Simulation summary

Q: What does r²SCAN+rVV10 give for Y<sub>4</sub>CuTe<sub>2</sub>Se (space group P2/m)?
A: The stiffness matrix element C<sub>46</sub> is 19.4 GPa.

Q: What does r²SCAN give for Ag<sub>3</sub>Au<sub>6</sub>In (space group P2<sub>1</sub>/m)?
A: The occupation n_4d per Ag atom is 9.9, the Ag 4d-band center vs. E<sub>F</sub> (occupied states) is -4.58 eV, the occupation n_5d per Au atom is 9.7, the Au 5d-band center vs. E<sub>F</sub> (occupied states) is -4.49 eV, the occupation n_5s per In atom is 1.3 and the In 5s-band center vs. E<sub>F</sub> (occupied states) is -6.15 eV.

Task: estimate the r²SCAN result for Ni2Pd9Pt (space group P4/mmm).
Answer: density of electronic states at ε<sub>F</sub> 1.19 per eV per atom

Task: estimate the r²SCAN result for GdCo<sub>2</sub>SiC (space group Cmcm).
Answer: maximum ρλ over the transport axes 40.9 ×10⁻¹⁶ Ω m²

Q: What does r²SCAN give for Sr<sub>8</sub>Ag<sub>3</sub>Au<sub>2</sub> (space group Cmmm)?
A: The Sr 4d contribution to N(E<sub>F</sub>) in states per eV per Sr atom is 0.97, the Ag 4d contribution to N(E<sub>F</sub>) in states per eV per Ag atom is 0.028 and the Au 5d contribution to N(E<sub>F</sub>) in states per eV per Au atom is 0.039.

Q: What does r²SCAN give for BaTeF<sub>6</sub> (space group P2<sub>1</sub>/c)?
A: The ∂E<sub>g</sub>/∂p is -62.8 meV/GPa, the computed hydrostatic deformation potential of the gap (dE_g/dlnV) is 2.12 eV, the computed change in the smallest direct energy gap per unit volumetric strain is 2.12 eV and the B is 33.8 GPa.

Task: estimate the r²SCAN+U result for Fe2InO4 (space group Cm).
Answer: separation of the two highest valence bands in the VBM spin channel 0.12 eV

Q: What does HSE06 give for NaMo<sub>2</sub>O<sub>2</sub>(PO<sub>4</sub>)(P<sub>2</sub>O<sub>7</sub>) (space group P-1)?
A: The computed lowest direct bandgap is 3.32 eV.

Q: What does r²SCAN+rVV10 give for BiInSe2 (space group R3m)?
A: The avg. Bader vol. (Bi) is 24.0 Å3, the avg. Bader vol. (In) is 29.4 Å3 and the avg. Bader vol. (Se) is 31.8 Å3.

Task: estimate the HSE06 result for Cs3Y2PaSe6 (space group C2/m).
Answer: computed VBM–CBM gap 0.0 eV

Task: estimate the r²SCAN+rVV10 result for NH4SmHP3O10 (space group P-1).
Answer: stiffness matrix element C<sub>24</sub> 12.4 GPa, stiffness matrix element C<sub>25</sub> 4.4 GPa, stiffness matrix element C<sub>26</sub> -1.3 GPa, stiffness matrix element C<sub>34</sub> 11.8 GPa, stiffness matrix element C<sub>35</sub> -0.1 GPa and stiffness matrix element C<sub>36</sub> 3.5 GPa

Q: What does r²SCAN give for ordered LiBr<sub>0.75</sub>Cl<sub>0.25</sub> (space group Pmn2<sub>1</sub>)?
A: The electric field gradient V<sub>zz</sub> at Cl is -0.25 ×10²¹ V/m², the asymmetry parameter η of the Cl EFG tensor is 0.64, the absolute value of the nuclear quadrupole coupling constant of chlorine is 0.496 MHz and the highest Cl NQR frequency is 0.264 MHz.